Computed values

At the PBEsol level, orthorhombic CaMgN$_{12}$ (space group F222, No. 22) shows a volume of 11.9 Å^3/atom. According to HSE06, CaLa2Au6 (space group P6/mmm) has a volume of 24.1 Å^3/atom. According to PET-OMat-S (machine-learned potential), monoclinic In$_2$Ga$_3$P$_4$As (space group Cm, No. 8) has a volume of 23.5 Å^3/atom. According to MACE-MPA-0 (machine-learned potential), Hf3TiV2Ta4C10 (space group Pm) has a volume of 11.0 Å^3/atom.